DFT results

Calculations on Ag2 La1 [P6/mmm, #191] with LDA yield an electronic DOS in a window of about ±0.2 eV centered on the Fermi energy of 0.879 states/eV per atom.
Calculations on Nb4AsP3 [Pmm2] with SCAN yield an electronic DOS in a window of about ±0.2 eV centered on the Fermi energy of 0.126 states/eV per atom.
With GGA-PBEsol, we obtain for CsScBr3 [P63/mmc] (on the lattice of CsTiBr3) an electronic DOS in a window of about ±0.2 eV centered on the Fermi energy of 0.396 states/eV per atom.
With rev-vdW-DF2, we obtain for Sr2NbTiO6 [P4/mmm] (remark: doubtful: the k-mesh, or the interpolation on it, may be too coarse) an electronic DOS in a window of about ±0.2 eV centered on the Fermi energy of 0.189 states/eV per atom.
With GGA-PBEsol, we obtain for ordered Hf0.25Ti0.75Si [Pm, #6] (+3% (001) biaxial strain, out-of-plane dimension fixed) an electronic DOS in a window of about ±0.2 eV centered on the Fermi energy of 0.317 states/eV per atom, an energy relative to the unstrained structure of 29.31 meV/atom and a direction-averaged in-plane stress σ_ip (positive for tension) of 9.932 GPa.
Calculations on Zr2CSn MAX phase [P6_3/mmc, #194] (+1.5% (0001) biaxial strain, out-of-plane dimension fixed) with SCAN yield an electronic DOS in a window of about ±0.2 eV centered on the Fermi energy of 0.372 states/eV per atom.
With GFN1-xTB (tight binding), we obtain for ordered Si1.5Ge0.5C [P3m1, #156] (at 4 GPa) (remark: doubtful: it relaxed to a cell whose proportions differ from the given one's by over 8%) an electronic DOS in a window of about ±0.2 eV centered on the Fermi energy of 0.116 states/eV per atom.
Calculations on As1 Br1 V1 [P3m1, #156] (uniaxial [1-100] strain of -1%) with optB88-vdW yield an electronic DOS in a window of about ±0.2 eV centered on the Fermi energy of 0.711 states/eV per atom, an average electron speed at the Fermi level of 2.224 10⁵ m/s, a spin polarisation of the electronic states near the Fermi level of 20.94 % and a maximum spin magnetic moment on a single atom of 0.676 μB.